* AlZnCuCa [R3m]: HISS density of states within about 0.4 eV of the Fermi energy 0.319 states/eV per atom
* (10-10) Ga4In3Ge2 surface [P-62m], slab thickness = 12.5 Å: GGA-PBEsol surface energy γ 0.58 J m-2
* (110) Co3Ir4Ru surface [P4/mmm], slab thickness = 7.5 Å: N12 electron work function 4.86 eV
* ZrLa2SrO6 [R3]: TASK orientationally averaged effective hole mass (harmonic average) 2.140 m_e
* PtHf3S8, neutral S vacancy (V_S) (site 4 of 4) in a sheet, 36-atom host supercell: r2SCAN+D3(BJ) (remark: doubtful) electron affinity χ 5.01 eV
* MgPdF4 [Cmmm], (010) surface, 13.3 Å film: MS0 density of states within about 0.2 eV of the Fermi energy 0.347 states/eV per atom
* Sn4Ga2In5 [C2/m], Pb on the Sn site (Pb_Sn) (8-fold site), 1 out of 12: r²SCAN substitution energy E_sub -0.10 eV
* La2Pd4InAl3 [C222], neutral Al-on-La antisite, 30-atom cell, from the pure elements: r2SCAN+SOC (remark: doubtful: it includes the strain energy of another functional's geometry) formation energy E_f 2.93 eV
* (11-20) In5NP4 surface [R3m], slab thickness = 6.1 Å: GGA-PBEsol ionisation energy 5.12 eV
* (100) Pd3Pt4Ru surface [I4/mmm], slab thickness = 7.7 Å: GGA-PBEsol surface energy γ 2.30 J m-2
* In2Sc2Y2O [I4/mmm]: SevenNet-0 (machine-learned potential) (remark: doubtful: it relaxed to a cell whose proportions differ from the given one's by over 8%) V/N 22.9 Å^3/atom
* Ti2VAu [P4/mmm], Pt substituting for Au, 1 in 8: HSE density of states within about 0.4 eV of the Fermi energy 0.785 states/eV per atom
* Hf2Ga2Al [Fdd2], neutral N interstitial, 30-atom cell: AM05 density of states within about 0.4 eV of the Fermi energy 0.405 states/eV per atom
* Hf3Rh2CuGaAl2 [Amm2], (010) surface, 18.5 Å film: PET-OMAD-S (machine-learned potential) surface energy γ 2.08 J m-2
* (010) Ga2BP3 surface [Cm], slab thickness = 10.9 Å: HISS calculated Eg (direct) 1.950 eV
* MgPt5Pd2 [I4/mmm], (100) surface, 3.9 Å film: r2SCAN+SOC calculated band gap Eg 0.00 eV
* (010) orthorhombic ZnGeN2 surface [Pna2_1], slab thickness = 16.0 Å: GGA-PBEsol ionisation energy 6.07 eV
* SnPt4La2Si3 [P-4m2]: GGA-PBEsol density of states within about 0.4 eV of the Fermi energy 0.521 states/eV per atom
* Sc3Ni4Ge4 [Immm], As substituting for Ge (9-fold site), 1 in 12: DFT-LDA (remark: doubtful: it includes the strain energy of another functional's geometry) substitution energy E_sub -0.70 eV
* Au3PdNi3La2 [Cm]: HSE heat of formation -0.52 eV atom⁻¹
* TlPO3 [P21/c], (001) surface, 6.0 Å film: N12 electron affinity χ 2.32 eV
* ordered GaP0.125As0.875 [I-42m]: r²SCAN unit-cell parameter a 5.644 Å, unit-cell parameter c 22.52 Å
* Co3Pt2Al, (110) film, about 8 Å thick ({110} on the underlying tetragonal axes), with Mn for the outermost Al: r²SCAN net magnetic moment μ 1.36 Bohr magnetons per atom
* (110) BaSiF6 surface [Fm-3m], slab thickness = 15.1 Å: GGA-PBEsol surface energy γ 0.49 J m-2
* Cd4Zn2Se5Te [Cm], neutral Zn vacancy (next to 2 Se and 2 Te), 36-atom cell: HSE (remark: doubtful) total spin magnetic moment of the cell 2 μ_B
* TiNaK2OF5 [I4mm], neutral Na on the K site (Na_K), 30-atom cell, μi = μi(pure element): vdW-DF3-opt2 formation energy E_f 0.83 eV
* (100) AlTi3 surface [I4/mmm], slab thickness = 7.9 Å: HSE (remark: doubtful: it includes the strain energy of another functional's geometry) surface energy γ 1.98 J m-2
* Ga2AlIn3Sb6 [P31m]: r²SCAN G_VRH 26.38 GPa, modulus of elasticity (Hill average) 66.71 GPa, alloy formation enthalpy from the P3m1 parent compounds InGaSb2 and InAlSb2 1.593 meV per atom, Poisson's ratio from the Hill-averaged bulk and shear moduli 0.265, calculated Vickers hardness (empirical relation) 3.983 GPa, isotropic aggregate VP 3.923 km/s
* Tl2ReBr6 [C2/m]: r2SCAN+rVV10 (remark: not the ground state) V/N 30.3 Å^3/atom
* GaScMg [Pnma]: GGA-PBEsol calculated band gap Eg 0.00 eV
* Rh3Ir4 [I4/mmm]: MACE-MPA-0 (machine-learned potential) G_VRH 193.5 GPa, modulus of elasticity (Hill average) 494.3 GPa, elastic stiffness coefficient c11 652.1 GPa, elastic stiffness coefficient c12 202.8 GPa, elastic stiffness coefficient c13 265.1 GPa, elastic stiffness coefficient c33 563.7 GPa
* (110) Pd8Rh surface [I4/mmm], slab thickness = 17.4 Å: HSE (remark: doubtful: it includes the strain energy of another functional's geometry) surface energy γ 1.45 J m-2